Computed values

According to transition-state theory on r2SCAN+rVV10, the reaction B-O + NH3 → B-NH2 + H-O of one molecule with one B-O bond in BPSG oxide with atomic ratios B/Si = 3/14 and P/Si = 2/14 (simulation cell Si$_{28}$B$_6$P$_4$O$_{75}$) (at one 1.36 Å bond picked for a low product, with the attacked B bonded to 3 O, and the leaving O to 1 B and 1 Si at an angle of 149° to the bond) (remark: not checked against measurements; the glass is a bond-switching model; no tunnelling or back reaction) has a log10 of the prefactor in s⁻¹ (including the zero-point term, 25 °C) of 15.0, a log10 of the rate constant in s⁻¹ (once the molecule is beside the bond, 400 °C) of 2.4, a log10 of the rate per bond in s⁻¹ (in equilibrium with the gas at 1 bar, 400 °C) of 0.1, a log10 of the prefactor in s⁻¹ (including the zero-point term, 400 °C) of 14.0, a log10 of the rate constant in s⁻¹ (once the molecule is beside the bond, 900 °C) of 7.0 and a log10 of the rate per bond in s⁻¹ (in equilibrium with the gas at 1 bar, 900 °C) of 2.2.

According to r2SCAN+rVV10 on r2SCAN geometries, the recoil ejection of F from the surface of dimerized Si(100) (2×1) carrying 1.7 F atoms/nm² on former H sites of an adlayer of one H per dimer atom (kick along the outward normal to the F atom, which has 1 F-Si bond to the surface and is outermost, 1.18 nm² cell at 0 K) (remark: the same calculation in r2SCAN missed its lab check on differences between elements' cohesive energies) has a frozen-atom removal energy (to take neutral F far away with every atom frozen) of 5.85 eV.

At the r2SCAN+SOC + Boltzmann transport with a constant mean free path level, cubic columbium carbide (r2SCAN structure) (remark: the same calculation in r2SCAN missed its lab check) shows an apparent carrier density from the size of the mean Hall coefficient at 295 K of 6.83 ×10²² cm⁻³ and a Hall mobility at 295 K per nm of mean free path of 1.28 cm²/(V s).

At the RPBE//rev-vdW-DF2 level, SiH$_2$N(CH$_3$)$_2$* → N(CH$_3$)$_2$* + SiH$_2$* on the Si-terminated TiSi(210) surface (b < c < a) shows an activation barrier from the adsorbed reactant of 0.77 eV.

At the r2SCAN+rVV10 level, the reaction OH(surface) + 1/2 Cl2(g) → Cl(surface) + 1/2 O2(g) + 1/2 H2(g) on OH-covered am-InGaZnO$_4$ in a rearranged geometry, with 3.4 × 10¹⁴ OH/cm² replaced by Cl (1.16 nm² cell) (remark: not checked against measurements; a rebuilt layer, which a real surface needn't reach; one patch of a glass that a learned potential made) shows a mean reaction energy (from zero up to this coverage) of 0.87 eV.

According to LDA, lithium- and yttrium-codoped wurtzite ZnO, with 16.7% and 16.7% of cation sites occupied, respectively (stress-free, one quasi-random Zn32Li8Y8O48 cell) (remark: not checked against measurements) has a longitudinal sound speed along c at open circuit of 5.95 km/s.

At the LAK on r2SCAN geometries level, an O atom (bonded to 2 In and 1 Ga; 3.54 Å from the defect) at an O vacancy (charge 0; the missing O was bonded to 1 In and 2 Ga; nearest metals Ga at 2.0 Å, In at 2.1 Å, Ga at 2.3 Å, In at 2.4 Å and In at 3.2 Å) in amorphous InGaO_x (In/Ga = 2/1) (remark: such values missed their lab check; a learned potential made the glass) shows a quadrupole coupling C_Q of ¹⁷O of 4.79 MHz.

According to PBE0-D3(BJ)//ωB97X-D3(BJ), a reaction intermediate of TaI$_5$ + Al(CH$_3$)$_2$Cl → TaClI$_4$ + Al(CH$_3$)$_2$I (ligand exchange, gas phase) (singlet, with both the old and the new bonds) (remark: not checked against measurements) has an enthalpy at 298 K relative to the separated reactants of -89.8 kJ/mol.

According to ωB97M-V//ωB97X-D3(BJ), the gas-phase dissociation SiMe(CF3)⁻ → Si(CF3)⁻ + CH3 (remark: not checked against measurements) has a dissociation energy at 0 K of 2.86 eV.

According to HISS + one-dimensional multiphonon theory with HSE06 coupling, yttrium on the aluminum site (YAl) in corundum (aluminum(III) oxide) (net spin 1 μB at charge +1 and 0 μB at charge 0) (remark: from an extrapolated curve; such values missed their lab check badly, and real capture can be far faster) has a direct multiphonon capture cross-section at 300 K (hole capture at charge 0) of 3e-17 cm².

According to PBEsol on rescaled r2SCAN geometries, the H–H interstitial–interstitial complex in elemental ruthenium (#194) (96-site supercell) (remark: not checked against measurements) has a binding energy (of the most stable configuration found, positive if they attract) of 0.005 eV.

According to r2SCAN with semicore states, an O atom (bonded to 2 In and 2 Zn at 1.94 to 2.15 Å) in amorphous indium gallium zinc oxide with an atomic ratio of In:Ga:Zn = 1:2:1 (defect-free, quenched sample 1) (remark: such values missed their lab check; a learned potential made the glass; the sign means little, as η is near 1) has a quadrupole coupling C_Q of ¹⁷O of 1.38 MHz.